DFT results

We ran GGA-PBEsol on Co2PtPd (space group Pmmm) (-0.75% biaxial strain in the (001) plane) and found that its a-axis lattice constant is 2.619 Å, its length of lattice vector b is 3.643 Å, its c-axis lattice parameter is 5.309 Å, its density is 13.75 g/cc, its avg. NN distance rNN is 2.604 Å and its shortest Pd–neighbor distance in the first coordination shell is 2.612 Å.
When LaFe3Si2 (space group No. 191) (+1.2% biaxial strain in the (0001) plane) is calculated with GGA-PBE, the a-axis lattice constant is 5.368 Å, the c-axis lattice parameter is 3.665 Å, the density is 6.585 g/cc, the avg. NN distance rNN is 2.516 Å, the shortest La–neighbor distance in the first coordination shell is 3.099 Å and the longest La–neighbour distance in the first coordination sphere is 3.250 Å.